First-principles data

When the (101) surface of Mg2HgCdSe4 (I-42m) (ending in half a plane of Hg over Se, from the bulk band edges) is calculated with r2SCAN+rVV10, the ionization potential is 6.23 eV. We ran r²SCAN on a Ba₂NdBiO₆(111̄) slab (C2/m, No. 12) (outermost layer O, subsurface NdBiO₂, from the bulk band edges) (remark: 4f levels left out) and found that its ionization potential is 5.34 eV. We ran r2SCAN+rVV10 on the (210) surface of Mg3ZnTe4 (P-43m) (ending in half a plane of MgZn over Te, from the bulk band edges) and found that its ionization potential is 6.08 eV. When the (210) surface of MgTe (F-43m) (ending in half a plane of Mg over Te, from the bulk band edges) is calculated with HSE06, the ionization potential is 6.59 eV. When a SrRhTeO₆(101̄0) slab (P312, No. 149) (outermost layer a half-occupied layer of SrO₂, subsurface Rh, from the bulk band edges) is calculated with r²SCAN, the ionization potential is 4.69 eV. When a BaLaBi₂S₆(011) slab (P2₁/c, No. 14) (outermost layer S, subsurface S and Bi, from the bulk band edges) is calculated with HSE06, the ionization potential is 4.76 eV. When the (21-2) surface of AsS2 (P21) (ending in 2 S over half a plane of As4S6, S, AsS (out of AsS2) and AsS, from the bulk band edges) is calculated with r2SCAN+rVV10, the ionization potential is 5.78 eV. When an Al(OH)₂I·2H₂O(100) slab (C2/c, No. 15) (outermost layer a half-occupied layer of H, subsurface H, from the bulk band edges) is calculated with HSE06, the ionization potential is 6.26 eV. We ran r²SCAN on a ZnAl₂Se₃S(001) slab (P1, No. 1) (outermost layer a half-occupied layer of Al, subsurface Se, from the bulk band edges) and found that its ionization potential is 7.63 eV. When a Na₃GeTe₃(100) slab (P2₁/c, No. 14) (outermost layer Na, subsurface Te, from the bulk band edges) is calculated with HSE06, the ionization potential is 4.69 eV. When the (001) surface of KAuO2 (Pmmm) (ending in half a plane of K over O, from the bulk band edges) is calculated with r²SCAN, the ionization potential is 1.87 eV. When the (112) surface of Sr3AlHO4 (I4/mcm) (ending in half a plane of Sr4O2 over 2 O, from the bulk band edges) is calculated with HSE06, the ionization potential is 3.68 eV. We ran HSE06 on a double perovskite Sr₂NiUO₆(101̄) slab (outermost layer a half-occupied layer of O, subsurface a half-occupied layer of O and O, from the bulk band edges) and found that its ionization potential is 6.42 eV. We ran HSE06 on an antiperovskite Ca₃SnO(210) slab (outermost layer Ca₂O, subsurface CaSn, from the bulk band edges) and found that its ionization potential is 2.54 eV. When the (001) surface of Ag2Pd(SO4)2 (P-1) (ending in O over AgO, from the bulk band edges) is calculated with HSE06, the ionization potential is 7.42 eV. We ran r2SCAN+rVV10 on a BiIn₂Te₄(101) slab (P4/nnc, No. 126) (outermost layer a half-occupied layer of Te, subsurface a half-occupied layer of In, a half-occupied layer of Te and Te, from the bulk band edges) and found that its ionization potential is 5.49 eV. When a La₂MgO₄(101) slab (I4/mmm, No. 139) (outermost layer a half-occupied layer of MgO, subsurface O, from the bulk band edges) is calculated with HSE06, the ionization potential is 5.70 eV. We ran r²SCAN on a Ba₃CaPdO₆(101̄1) slab (R3̄c, No. 167) (outermost layer O, subsurface BaCa, from the bulk band edges) and found that its ionization potential is 3.56 eV. When a vacancy-ordered double perovskite cesium tellurium chloride(110) slab (Fm3̄m, No. 225) (outermost layer a half-occupied layer of Cl, subsurface Cs₂TeCl₂, from the bulk band edges) is calculated with HSE06, the ionization potential is 6.97 eV. When an InAlP₂(100) slab (P4̄m2, No. 115) (outermost layer InP, subsurface AlP, from the bulk band edges) is calculated with HSE06, the ionization potential is 5.71 eV. We ran r2SCAN+rVV10 on the (11-2) surface of BiCuO2 (P21/m) (ending in BiO over CuO, from the bulk band edges) and found that its ionization potential is 4.55 eV. We ran HSE06 on a MgBeS₂(101) slab (I4̄2d, No. 122) (outermost layer a half-occupied layer of S, subsurface Mg, from the bulk band edges) and found that its ionization potential is 6.97 eV. When a (010) slab of GeSe₂ (germanium diselenide) (Fdd2, No. 43) (outermost layer Se, subsurface Se and Ge, from the bulk band edges) is calculated with HSE06, the ionization potential is 6.39 eV. When a (010) slab of TiO(SO₄) (titanyl sulfate) (C2/c, No. 15) (outermost layer 2 O, subsurface 2 O and Ti, from the bulk band edges) is calculated with HSE06, the ionization potential is 9.34 eV.